Simulation summary

wurtzite SiC, (0001) biaxial strain, ε_∥ = +1.5%, ε_⊥ = 0; GW (G0W0@LDA); theoretical band gap E_g 3.32 eV; vs measured: unstrained SiC (2H, P63mc): band gap 3.3 eV (indirect)